Simulation summary

* MgHfZnCd (I4/mmm): PET-OMAD-S (machine-learned potential) polycrystalline transverse sound velocity 2.247 km/s, Debye temperature from elastic wave velocities 280.6 K